crystal, space group, case, theory, remark, result
vitreous InGaZnO4, -, "reaction Ga-O + HCl → Ga-Cl + H-O of one molecule with one Ga-O bond, for one 1.87 Å Ga–O bond chosen for a low-energy transition state, attacked Ga bonded to 5 O, leaving O bonded to 2 Ga and 1 Zn at 115° and 123° to that bond", r2SCAN on r2SCAN+rVV10 geometries, the same calculation in r2SCAN+rVV10 missed its lab check on reaction energies; a learned potential made the glass; other bonds change too; the search is unsure in glasses with a metal; the molecule falls apart with no barrier; the attacked bond doesn't fully break; includes a lasting rearrangement of the glass, "ΔE_rxn (vs. free molecule + empty glass, negative = favourable) -0.13 eV"
amorphous In-Ga-Zn oxide (In:Ga:Zn = 1:3:2), -, "Zn atom (neighbours O at 1.88, 1.92 and 1.93 Å; nearest metal Zn at 2.80 Å; 2.32 Å from the defect) at an O vacancy with one H 4.2 Å away (charge 0; as H on metal; the missing O was bonded to 2 In and 1 Ga; the metals nearest to the vacant site are Ga at 1.9 Å, Zn at 1.9 Å, Zn at 2.3 Å, In at 3.1 Å and Ga at 3.8 Å)", r2SCAN, a learned potential made the glass; this form is never the stable one in HSE06, local s spin magnetization inside the PAW sphere 0.004 electrons; p-orbital spin population in the atom's PAW sphere 0.008 electrons; l = 2 spin population in the atom's PAW augmentation sphere 0.006 electrons
SiO2 on Si(110), -, "Si atom (bonded to 1 O at 1.72 Å, 1 H at 1.73 Å and 3 Si at 2.32 to 2.36 Å; bonded to the added H; 1.2 Å into the Si from the interface) at interstitial H (charge -1; 2.6 Å into the Si from the interface) in a stack", HSE06 ΔSCF, atoms' shifts narrowly missed their lab check; one small model of the interface; the frozen core made Si's shifts 12% too large in test molecules, ΔEB(Si 2p) relative to the same atom in the defect-free system -1.09 eV
HfO2, Pca21, "La on Hf's site next to Ta on Hf's site, in its lowest form at each charge", r2SCAN, the supercell may bias an open shell's anisotropy; not checked against measurements, "sensitivity of the defect formation energy to biaxial tensile strain in the (001) plane, charge state -3, electron chemical potential at the VBM -211 meV/%; formation energy strain slope, uniaxial tension ∥ [100], q = -3, EF − E_VBM = 0 -30 meV/%"
gaseous SiMe(vinyl), -, name: methyl(vinyl)silicon, binary-encounter-Bethe (BEB) theory on G0W0 levels//ωB97X-D3(BJ), not checked against measurements, total electron-impact ionization cross section at 10 eV 0.469 Å²; total electron-impact ionization cross section at 12 eV 1.29 Å²; total electron-impact ionization cross section at 15 eV 2.81 Å²; total electron-impact ionization cross section at 20 eV 5.73 Å²; total electron-impact ionization cross section at 30 eV 9.59 Å²; total electron-impact ionization cross section at 50 eV 12.2 Å²
gas-phase protolysis TiCpCl3 + HI → TiCpCl2I + HCl, -, -, PW6B95-D3(BJ)//ωB97X-D3(BJ), the same calculation in ωB97M-V missed its lab check on activation energies, activation enthalpy at 298 K relative to the separated reactants on the singlet surface 55.3 kJ mol⁻¹
the aqueous cleavage of the Si-H bond of Si(SiH3)2(OH)-H (a cluster model of silicon) by water (helped by NH3), -, "3 further explicit waters, etchant at 1 mol/L, associative path", ωB97M-V/SMD//B3LYP-D4, this method missed its lab check, "electronic energy of the entrance-channel complex relative to the separated-reactant asymptote -43.0 kJ mol⁻¹; electronic energy change from the isolated reactants to the first TS (silicon–oxygen bond formation and hydrogen transfer) -4.6 kJ mol⁻¹; relative electronic energy of the first intermediate (adduct, separated reactants = 0) -22.0 kJ mol⁻¹; electronic energy change from the isolated reactants to the second intermediate (bond cleaved, center bearing a new group) 2.8 kJ mol⁻¹; electronic energy of the third transition state (hydrogen transfer) with respect to the separated reactants 13.1 kJ mol⁻¹; ΔE_elec of the product complex vs. separated reactants -92.9 kJ mol⁻¹"
a-InGaZnO (In:Ga:Zn = 3:1:2), -, "O atom (bonded to 3 In and 1 Zn; 3.17 Å from the defect) at an O vacancy holding one H (charge +1; as H on metal; the missing O was bonded to 1 In and 2 Zn; nearest metals Zn at 1.9 Å, Zn at 2.0 Å, In at 2.1 Å, In at 3.3 Å and Ga at 3.4 Å)", LAK on r2SCAN geometries, such values missed their lab check; a learned potential made the glass, ¹⁷O C_Q 2.13 MHz
one Cs atom on free-standing monolayer 1H-WS2 with two neighbouring S vacancies in the upper face, -, -, rev-vdW-DF2 on r2SCAN+rVV10 geometries, not checked against measurements, "out-of-plane diffusion barrier across the sheet from the top side, from the landing site 13.02 eV; out-of-plane diffusion barrier across the sheet from the bottom side, from the landing site 12.69 eV"
hydroxyl-covered anatase TiO2(001) with a terminal OH density of 4.7 × 10¹⁴ cm⁻², -, "Ti atom (in C11H18OTi; bonded to O and 5 C, and to 2 O of the surface) of the adsorbed product of the step O-H* + O-Ti(C5Me5)(OMe)2* → (O)2Ti(C5Me5)(OMe)* + MeOH (earlier: Ti(C5Me5)(OMe)3 binds at O-H and loses OMe as MeOH), coverage 0.78 × 10¹⁴ cm⁻²", r2SCAN+rVV10, the real surface's full reconstruction is left out; the product may have lower forms, Ti–O bond length 1.77 angstrom; shortest Ti–C bond length 2.33 angstrom; longest Ti–C bond length 2.45 angstrom; Ti(adsorbate)-O(surface) bond distance 1.91 angstrom; z coordinate relative to the highest non-hydrogen atom of the slab without adsorbate 1.1 angstrom
OH-terminated α-cristobalite SiO2(101) bearing 4.9 single Si–OH groups per square nanometer, -, "Cl atom (bonded to W; accepting an H bond from O; one of 2 alike) of intact adsorbed WCl5, coverage 0.61 × 10¹⁴ cm⁻²", r2SCAN ΔSCF on r2SCAN+rVV10 geometries, "its lab check passed, but had no case like this", "Cl 2p3/2 binding energy (referenced to the vacuum level of the adsorbate-free surface, calibrated to one measured line) 204.39 eV"
reaction Cu(P(CH3)3)(Cp)* → Cu(cyclo[CCHCHCHCH])(P(CH3)3)* + H* on Al-terminated θ-CuAl2(001) precovered with 6.0 C2H5 per nm², -, simulation cell of 1.83 nm² in the surface plane, harmonic transition-state theory on RPBE//rev-vdW-DF2, "the barrier may be too high, as the path starts above the reactants' lowest state; the surface itself rearranges; the layer rearranges into a higher form than its reference, and a lower one may exist; the search may have missed a lower arrangement of the layer; may be too fast, as any rise to the separated fragments isn't counted", "log10 of the reactive sticking coefficient at 300 °C, neglecting site blocking by the layer -42.5"
zinc-blende GaAs, "F-43m, #216", "N-for-As substitution adjacent to a Se-for-As substitution, charge +1, Cs symmetry, atom: the defect's N, with 4 Ga as neighbours", r2SCAN, -, largest wavenumber from the one-atom partial Hessian (rest of the lattice frozen) 464 cm-1; middle principal Einstein frequency of the atom with the rest of the lattice held fixed 435 cm-1; Einstein wavenumber along the softest principal axis (all other atoms fixed) 421 cm-1
gaseous As(OEt), -, name: ethoxoarsenic, binary-encounter-Bethe (BEB) theory on G0W0 levels//ωB97X-D3(BJ), not checked against measurements, Maxwellian EII rate coefficient at kT_e = 2 eV 4.9e-16 m³/s; Maxwellian EII rate coefficient at kT_e = 3 eV 3.2e-15 m³/s; Maxwellian EII rate coefficient at kT_e = 5 eV 1.8e-14 m³/s; Maxwellian EII rate coefficient at kT_e = 10 eV 8.6e-14 m³/s
the gas-phase dissociative ionization e⁻ + GaMe(OtBu) → GaMe + OtBu⁺ (rearranged) + 2 e⁻, -, -, CCSD(T)//ωB97X-D3(BJ), not checked against measurements, thermochemical reaction threshold ΔE(0 K) 8.39 eV
Mo((CH3)3CN)2(N(CH3)2)2 adsorbed on Mo(321) precovered with 9.0 NH per nm², -, 1.67 nm² cell, rev-vdW-DF2, "the layer rearranges into a higher form than its reference, and a lower one may exist; it may split as it lands; the search may have missed a lower arrangement of the layer", Bader charge on the adsorbate (net) -0.40 e; ΔΦ_ads -0.33 eV; ω_max of the adsorbate (harmonic) 3043 cm-1
a-InGaZnO (In:Ga:Zn = 1:4:1), -, "O atom (neighbours Ga at 1.89 Å (which has 5 O), Zn at 1.96 Å (4 O), In at 2.07 Å (5 O)), defect-free quenched configuration #3, spectral broadening 1 eV, measured ZnO peak used as the energy calibration standard", r2SCAN with half a core hole, such values missed their lab check; a learned potential made the glass, O K-edge onset energy (σ = 0.25 Mb) 531.37 eV; centroid energy of the O K-edge absorption spectrum between 528 and 548 eV 538.98 eV; photon energy of the 1st of 3 absorption maxima at the oxygen K edge 534.6 eV; O K-edge photoabsorption peak location (no. 2 of 3) 538.7 eV; O K-edge photoabsorption peak location (no. 3 of 3) 543.5 eV
"P42/nmc Hf0.5Zr0.5O2 containing 12.5 cation% La, 6.25 cation% Ti and compensating vacancies on 3.12% of O sites", -, "zero external stress, random alloy modelled by one Hf13Zr13La4Ti2O62 SQS", PBEsol, "the same calculation in r2SCAN+rVV10 missed its lab check; the tetragonal cell is distorted, and is tetragonal only on average", "orientationally averaged static dielectric constant, clamped cell 29.6; smallest principal component of the clamped static dielectric tensor 26.6; intermediate principal value of the clamped static dielectric tensor 29.3; maximum principal value of the clamped static dielectric tensor (constant strain) 33.0"
gaseous Mn(CO)(OH2), -, name: aqua(carbonyl)manganese, ωB97M-V//ωB97X-D3(BJ), not checked against measurements; spin-contaminated; a ground state's spin is unsure, AEA to a weakly bound anionic complex of fragments 0.76 eV
ZrB2, "P6/mmm, #191", diffusion of interstitial Mg, PBEsol on r2SCAN geometries, not checked against measurements; may not be converged with the cell's size, highest saddle-point energy along the Mg diffusion path relative to bulk Mg 12.52 eV
zircon-type HfSiO4, -, "Sb-for-Hf substitution, overall spin moment 0 μB when the defect charge is +1, 1 μB when it is 0", r2SCAN, one charge is never the lowest (negative U); such energies were too low in their lab check, "Eem for electron capture at q = +1 (vertical, if radiative) 2.20 eV; vertical photoionisation energy for electron release from charge state 0 4.68 eV; vertical emission energy for recombination of a valence band hole with the defect in charge state 0 1.31 eV; vertical hole photoionization energy of the defect in charge state +1 3.80 eV"
"aniline adsorbed on Pt(111), with a quarter layer of O in fcc hollows (2×2)", -, "adsorbed without dissociation, 0.94/nm²", rev-vdW-DF2, a bond of the surface opens, shortest adsorbate–surface C–Pt distance 2.07 angstrom
Hf–N bond scission by HCl(aq) in the HfF3-NHHf(OH)3 cluster model of an oxidized Hf nitride surface, -, "3 more waters included explicitly, 1 mol dm⁻³ etchant with its components already associated, metal first takes up the new ligand", ωB97M-V/C-PCM//B3LYP-D4, "this method missed its lab check; includes the metal's uptake of water; the metal may hold too few waters; forms with a further bridge, which can be much lower, were left out", "free energy of the pre-reaction complex with respect to the isolated reactants at 25 °C -231.1 kJ mol⁻¹; Gibbs energy of activation Δ‡G for TS1 measured from the isolated reactants (formation of the Hf-Cl bond, 25 °C) -210.4 kJ mol⁻¹; Gibbs energy with respect to the infinitely separated reactants of the intermediate with the bond intact and a new group other than water coordinated to the metal at 25 °C -279.7 kJ mol⁻¹; ΔG of TS2 vs. separated reactants (Hf–N cleavage, 25 °C) -203.6 kJ mol⁻¹; Gibbs free energy change from the separated reactants to the product complex at 25 °C -307.4 kJ mol⁻¹"
amorphous In-Ga-Zn oxide (In:Ga:Zn = 1:3:6), -, "10 non-hydroxyl O atoms (those within 4 Å of the defect) at interstitial H (charge +1; as a hydroxyl; nearest metals Zn at 2.5 Å, Zn at 2.5 Å, Zn at 2.6 Å, Ga at 3.1 Å and In at 3.6 Å)", r2SCAN, "not checked against measurements; a learned potential made the glass; includes a lasting rearrangement of the glass; without the cell's charged background, about 0.2 eV higher per unit of positive charge", "average O 1s XPS binding-energy shift (initial-state approximation, referenced to the same atoms without the defect) 0.12 eV"